First-principles data

compound & symmetry & case & theory & remark & ⁹¹Zr isotropic hyperfine coupling constant [MHz] \\
\hline
monoclinic ZrO2 & P2_1/c & Si substituting for Zr neighboring Ti substituting for Zr, charge +1, spin 1/2, about C1 symmetry, nucleus: Zr with 7 O at 2.04 to 2.27 Å, 2.24 Å from the atom with the most spin & PBEsol on HSE06 geometries & a lower, rearranged state exists; the isotropic part is numerically unsure by about 3 MHz; the isotropic part lacks core polarization & 5.18 \\